V6CrHg2 [I4/mmm] by DFT (r2SCAN) → magnetic moment 0.02 μB per atom
X2 phase yttrium orthosilicate by DFT (r2SCAN) → magnetic moment 0.00 μB per atom